First-principles data

- YIr$_2$Zn$_3$ (P6/mmm): DFT (PBEsol) c$_{33}$ 288.3 GPa, c$_{44}$ 64.93 GPa, Poisson's ratio (Voigt–Reuss–Hill average) 0.336, longitudinal sound velocity v$_l$ (polycrystalline) 4.480 km s⁻¹, transverse wave speed c$_T$ in a polycrystalline solid 2.227 km s⁻¹, Debye characteristic temperature from elastic data 293.1 K